{"formula": "Rb3Sc3TiS8", "sg": "R-3m", "xc": "r2SCAN+rVV10", "mean Bader charge (Rb) [e]": 0.81, "mean Bader charge (Sc) [e]": 1.88, "mean Bader charge (Ti) [e]": 1.92, "mean Bader charge (S) [e]": -1.25}
{"formula": "GaCuI2Br2", "sg": "C2", "xc": "r2SCAN+rVV10", "mean Bader charge (Cu) [e]": 0.46, "mean Bader charge (Ga) [e]": 1.20, "mean Bader charge (I) [e]": -0.33, "mean Bader charge (Br) [e]": -0.50}